With rVV10, we obtain for zinc-blende ZnSe a C33 of 77.8 GPa, a C44 of 35.4 GPa and a C66 of 35.4 GPa. Experimentally, it has a C44 of 44.1 GPa (298 K).